Calculated properties

Within r²SCAN, CuGaBr4 (space group P-42c, No. 112) is found to have a ΔHf of -0.8 eV per atom. CrVO4-type GaPO4 was studied in r²SCAN, where its ΔHf equals -2.3 eV per atom. Measurements on GaPO4 (trigonal, P3121) find a formation enthalpy of -1413 kJ/mol.